DFT results

With HSE06-D3(BJ) on r²SCAN+rVV10 geometries, we obtain for one He atom on free-standing monolayer 1H-MoS2 with a hole of one ring (three Mo and three S columns) (at the TS for diffusion through the layer) a size of the largest atomic moment that opposes the main one (in its PAW sphere) of 0.56 μB, a size of the largest atomic moment (in its PAW sphere) of 0.66 μB and a calculated gap between the filled and empty levels at Γ (in a periodic sheet of 72 atoms) of 0.88 eV.